- Cu(NO₃)₂(201) surface in No. 92: r2SCAN+U+rVV10 (remark: may be polar) surface energy 0.11 J/m2
- LuAl23B48 in R-3m, (01-12) surface: GGA-PBEsol surface energy 1.85 J/m2
- Cu₂MgO₄(001) surface in No. 141: r2SCAN+U surface energy 0.80 J/m2
- ZnGa2GeAs4 in I-42m, (103) surface: r2SCAN+rVV10 surface energy 0.94 J/m2
- CoAl₃O₆(110) surface in No. 7, no spin: r²SCAN surface energy 1.90 J/m2
- alpha-MnTe(101̄1) surface: r²SCAN (remark: may be polar) surface energy 0.57 J/m2
- Pb₂ZrTiO₆(001) surface in No. 107: r²SCAN surface energy 0.75 J/m2
- CdV₇F₁₆(101) surface in No. 71: r2SCAN+U (remark: may be polar) surface energy 0.77 J/m2
- Sr₅Pt₆Ga₆(110) surface in No. 229: r²SCAN surface energy 1.02 J/m2
- LiNiSb(110) surface in No. 216, no spin: r2SCAN+rVV10 surface energy 1.11 J/m2
- MnSn5O12 in Pmmm, (100) surface: r2SCAN+rVV10 surface energy 1.44 J/m2
- W6TeBr3Cl7 in R32, (01-12) surface: r2SCAN+rVV10 surface energy 0.26 J/m2
- IrOsSbTeSeS(110) surface in No. 29: r2SCAN+rVV10 surface energy 1.53 J/m2
- ordered TiGe₀.₅Si₁.₅(100) surface in No. 5: r²SCAN surface energy 1.78 J/m2
- LaAl2 in P6/mmm, (10-11) surface: r²SCAN surface energy 1.03 J/m2
- Pt₂CuAg(0001) surface in No. 166: r2SCAN+rVV10 surface energy 1.56 J/m2